DFT results

Within HSE06, a slab cut parallel to the (110) plane of RuNi2Cu2Al5 (ca. 8 Å thick, in the ordered crystal's own setting) is found to have a computed band gap of 0.00 eV. Ti substituting for Sc in ScPtAu (I4mm) (11.1% Ti) was studied in HSE06, where its density of states within about 0.4 eV of the Fermi level equals 0.376 states/eV per atom. Within PBEsol, TiRuFeAl (F-43m, No. 216) is found to have an elastic Debye temperature of 521.0 K. Ni7RhPd2 (C2, No. 5) was studied in HSEsol, where its computed band gap equals 0.00 eV. NbMo2Se4Te2 (Cm, No. 8) was studied in N12, where its computed band gap equals 0.00 eV. Within r2SCAN, the ordered Mg0.5Hg0.25Zn0.25Se (100) surface (I-42m, No. 121) (11.9 Å thick layer) (remark: doubtful: it includes the strain energy of another functional's geometry) is found to have a surface energy of 0.83 J/m2. Within r2SCAN, Pt at the Ta position in A15 Ta3Au (Pm-3n, No. 223) (1/24 substitution) is found to have a substitution energy of -0.91 eV. the PdZn5 (110) surface (Amm2, No. 38) (4.6 Å thick layer) was studied in HSE06 (remark: doubtful: it includes the strain energy of another functional's geometry), where its surface energy equals 0.80 J/m2. Within r2SCAN, Ag at the Hg position in Rb2K2HgP2 (R-3m, No. 166) (1/4 substitution) is found to have a computed widest gap near the Fermi level of 0.958 eV and a computed gap between filled and empty levels of 0.000 eV. Within PBEsol, ZnIn5Te8 (C2, No. 5) is found to have a density of states within about 0.4 eV of the Fermi level of 0.372 states/eV per atom. the Ru4Ni (001) surface (Immm, No. 71) (19.6 Å thick layer) was studied in r2SCAN+rVV10, where its work function equals 4.51 eV. A neutral native O interstitial in BaNiSe2O8 (R-3, No. 148) (relative to the pure elements, supercell of 36 atoms) was studied in PBEsol, where its defect formation energy equals 2.12 eV.